Crystal  Symmetry  Functional  Atomic volume [Å^3/atom]
Cs₂HfO₃  Cmcm, orthorhombic  r2SCAN  21.5